Computed values

With DFT-r2SCAN, we obtain for a Ga atom (bonded to 4 O; 3.41 Å from the defect) at interstitial H (charge +1; as a hydroxyl; nearest metals Zn at 2.5 Å, Ga at 2.7 Å, In at 2.8 Å, Zn at 2.9 Å and Zn at 3.0 Å) in low-density amorphous structure of InGaZnO4 at 5.53 grams per cubic centimetre (remark: such values missed their lab check; a learned potential made the glass) a quadrupole interaction constant C_Q of the ⁷¹Ga nucleus of -27.9 MHz and an electric field gradient asymmetry parameter of 0.31.